{"compound": "In4SnTe5", "space_group": "I4/mmm", "method": "optB88-vdW", "remark": "doubtful: it includes the strain energy of another functional's geometry", "ΔH_f [eV/atom]": -0.31}